When a neutral O monovacancy (site 2 of 2) in NiCr2TiO6 (R3, rhombohedral) (supercell of 40 atoms) is calculated with DFT-r2SCAN (remark: doubtful: the run may have ended in a false, metastable or unconverged electronic or spin state), the total magnetization of the cell is 18 μB and the largest local spin magnetic moment μ_spin is 2.915 μB.

We ran DFT-HSE06 on substitutional Nb on the As site (3-fold site) in arsenic triselenide (As2Se3) (C2/m, monoclinic) (1 out of 12) (remark: doubtful) and found that its total magnetization of the cell is 0.500 μB and its largest local spin magnetic moment μ_spin is 0.539 μB.

We ran DFT-r2SCAN on substitutional N on the O site (next to 4 Zn) in ordered Mg0.125Zn0.875O (I-42m, tetragonal) (1 out of 16) (remark: doubtful) and found that its total magnetization of the cell is 0.333 μB and its largest local spin magnetic moment μ_spin is 0.153 μB.

When Ta substituting for W in Mg3WN4 (Pmn21) (1 in 4) is calculated with DFT-PBEsol, the total magnetization of the cell is 0.989 μB and the largest local spin magnetic moment μ_spin is 0.138 μB.

We ran r2SCAN+D3(BJ)-ATM on substitutional Cu on the Mg site in ordered Mg0.5Zn0.5S (P-4m2, tetragonal) (1 out of 8) and found that its total magnetization of the cell is 1 μB and its largest local spin magnetic moment μ_spin is 0.391 μB.

When a neutral Cu interstitial in FrLiPo (P4/nmm) (24-atom cell) is calculated with DFT-r2SCAN, the total magnetization of the cell is 0.999 μB.

We ran DFT-r2SCAN on substitutional Ge on the vanadium site in scheelite-type yttrium orthovanadate (Ge doping level: 25%) and found that its total magnetization of the cell is 1 μB and its largest local spin magnetic moment μ_spin is 0.144 μB.

When neutral interstitial Cl in CsRbK2Cl4 (P2/m, monoclinic) (supercell of 32 atoms) is calculated with r2SCAN+rVV10, the total magnetization of the cell is 1 μB and the largest local spin magnetic moment μ_spin is 0.482 μB.

We ran DFT-r2SCAN on substitutional Cr on the Nb site in NbPt2 (Immm, orthorhombic) (1 out of 9) (remark: doubtful) and found that its total magnetization of the cell is 1.951 μB.

When substitutional Al on the Pt site in BaPt (P63/mmc, hexagonal) (Al doping level: 25%) is calculated with DFT-HSE06 (remark: doubtful: the k-mesh, or the interpolation on it, may be too coarse), the total magnetization of the cell is 0.000 μB and the largest local spin magnetic moment μ_spin is 0.000 μB.

We ran DFT-r2SCAN on neutral interstitial H in CsH4AlO2F4 (C2/c, monoclinic) (supercell of 24 atoms) and found that its total magnetization of the cell is 1 μB and its largest local spin magnetic moment μ_spin is 0.734 μB.

We ran DFT (LDA) on substitutional Sn on the Ni site in ilmenite nickel titanate (R-3, rhombohedral) (Sn doping level: 25%) (remark: not the ground state) and found that its total magnetization of the cell is 3.931 μB and its largest local spin magnetic moment μ_spin is 1.472 μB.

When Se substituting for I (site 1 of 2) in NbBr2I2 (Immm) (1 in 16) is calculated with rVV10, the total magnetization of the cell is 1 μB and the largest local spin magnetic moment μ_spin is 0.331 μB.

When neutral H in an interstitial position in LiBaInCl6 (P312, trigonal) (supercell of 27 atoms) is calculated with WC, the total magnetization of the cell is 1 μB and the largest local spin magnetic moment μ_spin is 0.458 μB.

We ran DFT-PBEsol on substitutional Zr on the Nb site in NbGaF6 (R-3, rhombohedral) (1 out of 4) (remark: doubtful) and found that its total magnetization of the cell is 1 μB.

When a neutral Sb monovacancy (next to 3 Al and 1 Ga) in Ga2AlSb3 (P63mc, hexagonal) (supercell of 36 atoms) is calculated with DFT-PBEsol (remark: doubtful), the total magnetization of the cell is 0.359 μB and the largest local spin magnetic moment μ_spin is 0.035 μB.